First-principles data

compound; case; method; remark; result
Ru(Me-amd)2(CO)2 adsorbed on Ru(10-15) precovered with 11.8 H per nm²; 1.69 nm² cell, Me-amd: N,N'-dimethylacetamidinate; rev-vdW-DF2; "this method missed its lab check on clean surfaces; an adsorbed state may be short-lived"; "adsorption energy (negative if bound) -4.27 eV; change in adsorption energy from the clean surface (positive if weaker) 1.40 eV"
CH3CHCH2 adsorbed on Rh(100); -; rev-vdW-DF2; this method missed its lab check; "adsorption energy (negative if bound) -1.43 eV; formation energy (against CH4(g) and H2(g)) 1.40 eV"
CF2 on bare (unpassivated) zincblende ZnS(110); intact molecule, surface coverage 0.82 nm^-2; ωB97M-V//r2SCAN+rVV10; "the same calculation in r2SCAN+rVV10 missed its lab check; a bond of the surface opens"; adsorption energy (negative if bound) -0.72 eV
Ir(CH2CHCH2)3 adsorbed on Ir(211) precovered with 2.2 CH2CHCH2 per nm²; 1.82 nm² cell; RPBE//rev-vdW-DF2; the same calculation in rev-vdW-DF2 missed its lab check on clean surfaces; "adsorption energy (negative if bound) 1.09 eV; change in adsorption energy from the clean surface (positive if weaker) 3.95 eV"
CH3N(CH3)CH2C(CH3)O adsorbed on Al/Cu-terminated θ-CuAl2 (101) slab; -; r2SCAN+rVV10//rev-vdW-DF2; the same calculation in rev-vdW-DF2 missed its lab check; "adsorption energy (negative if bound) -2.41 eV; formation energy (against CH4(g), H2O(g), NH3(g) and H2(g)) 3.70 eV"
H2 adsorbed on Mo(321) precovered with 7.2 Br per nm²; 1.11 nm² cell; optB88-vdW//rev-vdW-DF2; the same calculation in rev-vdW-DF2 missed its lab check on clean surfaces; adsorption energy (negative if bound) -0.18 eV
W(NtBu)2(NMe2)2 adsorbed on bare GaN(10-10); intact molecule, surface coverage 0.55 nm^-2; HSE06-D3//r2SCAN+rVV10; not checked against measurements; adsorption energy (negative if bound) -4.49 eV
NbI5 adsorbed on Si-terminated NbSi2(10-12) precovered with 7.8 Cl per nm²; 1.53 nm² cell; RPBE//rev-vdW-DF2; "the same calculation in rev-vdW-DF2 missed its lab check on clean surfaces; the surface itself rearranges; the layer rearranges into a lower form than its reference; an adsorbed state may be short-lived; it may split as it lands; the layer has a lower arrangement that the search missed"; adsorption energy (negative if bound) 0.40 eV